At the rev-vdW-DF2 level, a bilayer of GaSe-type GaInS2 (S-Ga-In-S from the bottom) on ZrS2 sliding from AbC AccA to AbC BaaB stacking (site order bottom to top, uppercase = anion, coherently strained layers) (remark: not checked against measurements; this method probably binds layers somewhat too strongly) shows an interlayer binding energy (in AbC AccA stacking) of 17.07 meV/Å², a sliding barrier out of AbC AccA stacking of 19.46 meV per unit cell, an energy barrier per interface area for sliding out of AbC AccA stacking of 1.646 meV/Å² and a sliding barrier per unit cell out of AbC BaaB stacking of 8.23 meV per unit cell.
At the optB86b-vdW level, a bilayer of α-In2Se3-type In2S3 (fourfold side down) sliding from AbBcA BaAcB to AbBcA CbBaC stacking (registry given bottom first, anions in caps) (remark: not checked against measurements; rough, as the gap is nearly or fully closed; a layer's own planes slip at some shifts, so it may keep its form only by symmetry; this method probably binds layers somewhat too strongly) shows an interlayer binding energy (in AbBcA BaAcB stacking) of 19.62 meV/Å².
At the rev-vdW-DF2 level, 1L-WS2 on polar 1L α-In2Se3 (√7×√7 on 2×2 cells, rotated by 19°, the polar layer strained to fit, the polar layer's dipole away from WS2, which lies on its sixfold side) (remark: not checked against measurements; sensitive to the choice of valence shells) shows an interlayer binding energy of 15.96 meV/Å² and an interlayer distance between facing atomic planes of 3.240 angstrom.
At the rev-vdW-DF2 level, a MoS2 multilayer with 3 layers ordered AbA, CaC, AbA from bottom to top (registry given bottom first, anions in caps) (remark: not checked against measurements; this method probably binds layers somewhat too strongly) shows an interlayer E_bind (per interface) of 22.61 meV/Å².
According to optB86b-vdW, single-layer GaSe-structured AlTe atop a polar single layer of α-In2Se3-structured In2S3 (1×1 AlTe cells on 1×1 polar-layer cells, polar layer strained, dipole toward the GaSe-type overlayer on its fourfold side) (remark: not checked against measurements; sensitive to the choice of valence shells) has an interlayer binding energy of 19.48 meV/Å² and an interlayer distance between facing atomic planes of 3.060 angstrom.
According to rev-vdW-DF2, an antiparallel bilayer of CdI2-type ZnBr2 on SnSe2 sliding from AbC AcB to AbC BaC stacking (site order bottom to top, uppercase = anion, coherently strained layers) (remark: not checked against measurements; sensitive to the choice of valence shells) has an Eb in AbC AcB stacking of 14.74 meV/Å², an Eb for sliding out of AbC AcB stacking of 14.75 meV per unit cell, an areal energy barrier to sliding, leaving the AbC AcB stacking configuration of 1.180 meV/Å², an Eb for sliding out of AbC BaC stacking of 12.42 meV per unit cell and a peak sliding shear stress from the AbC AcB stacking configuration of 262 MPa.
At the rev-vdW-DF2 level, a bilayer of GaSe-type Ga2SSe (Se-Ga-Ga-S from the bottom) on HfS2 sliding from AbC AccA to AbC BaaB stacking (site order bottom to top, uppercase = anion, coherently strained layers) (remark: not checked against measurements; sensitive to the choice of valence shells) shows an interlayer binding energy (in AbC AccA stacking) of 17.58 meV/Å², a sliding barrier out of AbC AccA stacking of 20.21 meV per unit cell, an energy barrier per interface area for sliding out of AbC AccA stacking of 1.748 meV/Å², a sliding barrier per unit cell out of AbC BaaB stacking of 5.26 meV per unit cell and a critical interlayer shear stress to slide out of AbC AccA stacking of 349 MPa.
According to r2SCAN+rVV10, a 6-layer stack of WS2 in AbA BcB CaC AbA CaC BcB stacking (sites lettered from the bottom, anions in capitals) (remark: not checked against measurements) has an interlayer E_bind (per interface) of 22.40 meV/Å².
At the rev-vdW-DF2 level, a bilayer of α-In2Se3-type In2Te3 (fourfold side down) sliding from AbBcA BaAcB to AbBcA CbBaC stacking (registry given bottom first, anions in caps) (remark: not checked against measurements; rough, as the gap is nearly or fully closed; a layer's own planes slip at some shifts, so it may keep its form only by symmetry; sensitive to the choice of valence shells) shows an interlayer binding energy (in AbBcA CbBaC stacking) of 17.41 meV/Å² and a peak interlayer shear stress (out of AbBcA CbBaC stacking) of 398 MPa.
At the optB86b-vdW level, a monolayer of MgCl2 sliding over an identically oriented ZrS2 monolayer from the AbC AbC to the AbC BcA arrangement (site order bottom to top, uppercase = anion, coherently strained layers) (remark: not checked against measurements; this method probably binds layers somewhat too strongly) shows an E_bind in the AbC AbC stacking of 18.07 meV/Å², an energy barrier for sliding out of AbC AbC stacking of 16.16 meV per unit cell, an areal sliding energy barrier out of AbC AbC stacking of 1.405 meV/Å² and an Eb for sliding from AbC BcA stacking of 6.43 meV per unit cell.
According to r2SCAN+rVV10, monolayer GaSe-type InTe on a polar monolayer of α-In2Se3-type Ga2Se3 (√3×√3 on 2×2 cells, rotated by 30°, the polar layer strained to fit, the polar layer's dipole away from GaSe-type InTe, which lies on its sixfold side) (remark: not checked against measurements) has an interlayer binding energy of 12.51 meV/Å², an interlayer distance between facing atomic planes of 3.630 angstrom, an electrostatic potential difference (top vacuum minus bottom vacuum) of -1.252 V and an electron transfer from the polar layer to GaSe-type InTe of -1.46 ×10¹² cm⁻².
At the rev-vdW-DF2 level, a stack of MoS2, WS2 and WS2 (bottom to top) in AbA BaB CbC stacking (site order bottom to top, uppercase = anion, coherently strained layers) (remark: not checked against measurements; this method probably binds layers somewhat too strongly) shows an interlayer E_bind (per interface) of 22.57 meV/Å².
According to rev-vdW-DF2, a stack of MoSe2, MoSe2 and WSe2 (bottom to top) in AbA BaB AcA stacking (sites lettered from the bottom, anions in capitals, strained to a common lattice) (remark: not checked against measurements; sensitive to the choice of valence shells) has an interlayer E_bind (per interface) of 22.71 meV/Å².
According to optB86b-vdW, InSe (5 layers, AbbA BccB CaaC AbbA BccB stacking from the bottom up) (registry given bottom first, anions in caps) (remark: not checked against measurements; sensitive to the choice of valence shells) has an interlayer E_bind (per interface) of 18.84 meV/Å².
At the optB86b-vdW level, a vertical heterostructure of one ZrSe2 monolayer on one polar α-In2Se3-type Al2Se3 monolayer (1×1/1×1 stack, matching strain applied to the polar layer, its 6-fold side facing ZrSe2 and its polarization P pointing away) (remark: not checked against measurements; sensitive to the choice of valence shells) shows an interlayer binding energy of 21.95 meV/Å² and an interlayer distance between facing atomic planes of 3.050 angstrom.
According to DFT-LDA, a ZrSe2-supported SnSSe layer (Se-Sn-S bottom to top) under the AbC AcB → AbC BaC sliding transition (site order bottom to top, uppercase = anion, coherently strained layers) (remark: not checked against measurements; rough, as the gap is nearly or fully closed; the LDA lacks long-range dispersion) has an Eb in AbC AcB stacking of 13.91 meV/Å².